Computed values

| Compound | Symmetry | Theory | net spin moment [μB/atom] |
|---|---|---|---|
| CoRu2Sb | Fm-3m | DFT (LDA) | 0.65 |